Calculated properties

We ran RPBE on near-interface Si dangling bond (back bonds: 2 N, 1 O) in Si2N2O on Si(001) (3.5 Å into the amorphous Si2N2O from interface 1, total charge 0, reaction: Si• + HF → Si-F + H) (remark: one path at one site in one model; the released atom ends up bonded, not free; an end point may not be fully relaxed; not checked against measurements) and found that its forward activation energy is 0.88 eV, its backward barrier is 1.43 eV and its reaction energy is -0.55 eV.
When a threefold-coordinated Ga atom with one dangling bond and three N neighbours, near the interface between SiO2 and the polar faces of GaN (0.7 Å into the GaN from interface 1, the Ga face, (0001), of GaN against SiO2, total charge +1, reaction: Ga-H + H on an anion → bare Ga + H2) is calculated with HSE (remark: one path at one site in one model; not checked against measurements), the forward activation energy is 0.42 eV, the backward barrier is 0.16 eV and the reaction energy is 0.25 eV.
When a near-interface Si dangling bond with three Si back-bonds at Al2O3/Si(001) (0.5 Å into the Si from interface 2, the lower (001) face of Si against Al2O3, total charge 0, reaction: Si• + HF → Si-F + H) is calculated with HISS (remark: one path at one site in one model; the released atom ends up bonded, not free; an end point may not be fully relaxed; more than one step, with one saddle converged; the path dips below its start; not checked against measurements), the forward activation energy is 0.62 eV.
We ran HISS on an O vacancy near the amorphous Al2O3/β-Ga2O3(-201) interface (0.7 Å into the amorphous Al2O3 from interface 2, total charge 0, reaction: the O vacancy + H2 → 2 H on its cations) (remark: one path at one site in one model; not checked against measurements) and found that its forward activation energy is 0.33 eV, its backward barrier is 2.26 eV and its reaction energy is -1.93 eV.
We ran HISS on V_O defect in the interface region of a-Al2O3 on a-In3GaZn2O8 (2.6 Å into the amorphous In3GaZn2O8 from interface 1, total charge +2, reaction: among the atoms of H in the O vacancy + H on a nearby anion, a step that breaks In-H, Zn-H and O-H and forms In-H and O-H) (remark: one path at one site in one model; a more direct path may be much lower; not checked against measurements) and found that its forward activation energy is 1.99 eV and its backward barrier is 1.85 eV.
When an N dangling bond with three Ga back bonds close to the interface of Al₂O₃ on (0001) GaN (1.1 Å into the GaN from interface 2, the N face, (000-1), of GaN against Al2O3, total charge +1, reaction: among the atoms of N-H + H on an anion, a step that breaks N-H, Al-O, Al-O, Al-O and O-H and forms N-H, Al-O, O-Al, Al-O and O-H) is calculated with r²SCAN (remark: one path at one site in one model; a more direct path may be much lower; not checked against measurements), the forward activation energy is 0.87 eV and the backward barrier is 1.14 eV.
We ran HSE on an N(Si)2(Ga) dangling-bond defect near the interfaces of Si3N4 with the polar faces of GaN (1.1 Å into the amorphous Si3N4 from interface 1, the Ga face, (0001), of GaN against Si3N4, total charge 0, reaction: N-H + H′2 → N-H′ + HH′) (remark: one path at one site in one model; not checked against measurements) and found that its forward activation energy is 2.94 eV, its backward barrier is 2.94 eV and its reaction energy is 0.00 eV.
When a Si dangling bond (backed by three Si, a model of the Pb1 centre) near the interface of Si(001)/SiO2 interface (0.6 Å into the Si from interface 2, total charge 0, reaction: Si-H + NH3 → Si-NH2 + H2) is calculated with RPBE (remark: one path at one site in one model; an end point may not be fully relaxed; more than one step, with one saddle converged; the path dips below its start; not checked against measurements), the forward activation energy is 0.64 eV.